Computed values

Formula, Functional, Remark, Result
YMg(110) (Pm-3m)/MgAs4(103) (P4_12_12) stack, r2SCAN+rVV10, this method failed a lab check: work of separation, W_sep 2.14 J/m2
Fm-3m SrTe(100) on I41/amd TiO2(112), r2SCAN+rVV10, -, W_sep 0.46 J/m2; minimum distance across the interface d_min 2.36 Å; potential step due to the interface dipole -1.02 eV
Bi4Se3(0001) (R-3m)/SrCaSn(001) (Pnma) stack, r2SCAN+rVV10, this method failed a lab check: work of separation, W_sep 1.26 J/m2
ZnSb(010) (Pbca)/BiSe2(100) (C2/m) stack, r2SCAN+rVV10, -, W_sep 0.62 J/m2; minimum distance across the interface d_min 2.35 Å; potential step due to the interface dipole -0.89 eV
Cu3Au(111) coating on YB6(111) (calcium hexaboride type), r2SCAN+rVV10, -, W_sep 1.84 J/m2; work of adhesion (capped at twice the metal surface energy) 1.84 J/m2; contact angle θ 83 °; interlayer distance at the interface 1.74 Å
TiN(001) coating on Mo2N(101) (anti-anatase type), r2SCAN+rVV10, -, W_sep 3.00 J/m2; work of adhesion (capped at twice the metal surface energy) 3.00 J/m2; interlayer distance at the interface 1.94 Å
Al(001) coating on ZnO(10−10) (wurtzite type), r2SCAN+rVV10, this method failed its lab check, W_sep 1.85 J/m2; work of adhesion (capped at twice the metal surface energy) 1.85 J/m2; contact angle θ 57 °
Ti9Se2(010) (Pbam)/Al(111) (Fm-3m) stack, r2SCAN+rVV10, -, W_sep 2.10 J/m2; minimum distance across the interface d_min 2.69 Å; work function difference (Ti9Se2 minus Al) -0.12 eV
Ir(111) on ZrO2(101) (tetragonal zirconia structure), r2SCAN+rVV10, this method failed a lab check: a work of adhesion's change between two substrates, W_sep 1.47 J/m2; work of adhesion (capped at twice the metal surface energy) 1.47 J/m2; contact angle θ 120 °
SiO2(001) (P4_12_12)/Bi4Si3O12(100) (I-43d) stack, r2SCAN+rVV10, -, W_sep 0.86 J/m2; minimum distance across the interface d_min 1.63 Å; potential step due to the interface dipole 0.75 eV
Si3Ge(112) (P-4m2) [diamond structure (110)]/RuSb2(110) (Pnnm) stack, r2SCAN+rVV10, -, W_sep 1.54 J/m2; minimum distance across the interface d_min 2.52 Å; potential step due to the interface dipole 0.53 eV
AlInAs2(100) (P-4m2) [zincblende (110)]/AlInP2(100) (P-4m2) [zincblende (110)] stack, r2SCAN+rVV10, -, W_sep 2.08 J/m2; closest atomic contact across the interface 2.37 Å; interface dipole barrier -0.05 eV
Cr(100) (Im-3m)/NiSb2(101) (Pnnm) stack, r2SCAN+rVV10, -, W_sep 2.27 J/m2; minimum distance across the interface d_min 2.60 Å; work function difference (Cr minus NiSb2) -0.90 eV
TiN(001) coating on NaCl(110) (rock salt type), r2SCAN+rVV10, this method failed a lab check: a work of adhesion's change between two substrates, W_sep 0.40 J/m2; work of adhesion (capped at twice the metal surface energy) 0.40 J/m2; contact angle θ 141 °
B6O(01-12) (R-3m)/MnS(100) (Fm-3m) stack, r2SCAN+rVV10, -, W_sep 1.88 J/m2; minimum distance across the interface d_min 1.93 Å; potential step due to the interface dipole 1.28 eV
YCo5(0001) (P6/mmm)/Ga(001) (Cmce) stack, r2SCAN+rVV10, -, W_sep 3.42 J/m2; minimum distance across the interface d_min 2.42 Å; work function difference (YCo5 minus Ga) 0.07 eV